Task: estimate the r2SCAN result for the (010) surface of Ga15CrSi16O48 in Cm.
Answer: surface energy 1.55 J/m^2

Task: estimate the r2SCAN result for the (100) surface of Zn2Ge3O8 in P4332.
Answer: surface energy 1.16 J/m^2

Q: What does r2SCAN+rVV10 give for the (100) surface of AgMgInSe3 in C2221?
A: The surface energy is 0.56 J/m^2.

Q: What does r2SCAN+rVV10 give for the (10-11) surface of Ba3MgSb2O9 in P63/mmc (remark: may be polar)?
A: The surface energy is 1.37 J/m^2.

Q: What does r2SCAN give for the (023) surface of Lu2ZrO5 in Cmcm?
A: The surface energy is 1.19 J/m^2.

Task: estimate the r2SCAN result for a (112)-oriented TiNiSi-type NbOsSi surface.
Answer: surface energy 2.41 J/m^2

Task: estimate the r2SCAN result for the (010) surface of BaIrO3 in C2/c.
Answer: surface energy 0.81 J/m^2

Q: What does r2SCAN give for the (100) face of strontium indium oxide Sr4InO5 in I4?
A: The surface energy is 0.57 J/m^2.

Q: What does r2SCAN give for the (211) face of ruthenium iridium oxide RuIr3O8 in Immm?
A: The surface energy is 1.90 J/m^2.

Q: What does r2SCAN give for the (102) face of silver magnesium aluminum sulfide AgMg2AlS4 in I-42m?
A: The surface energy is 0.66 J/m^2.

Task: estimate the r2SCAN result for the (2-10) face of barium manganese chromium sulfide Ba17MnCr12S36 in P1.
Answer: surface energy 0.57 J/m^2

Q: What does r2SCAN give for the (20-21) face of Th-Ni-Al compound ThNi2Al3 in P6/mmm (spin polarisation off)?
A: The surface energy is 1.78 J/m^2.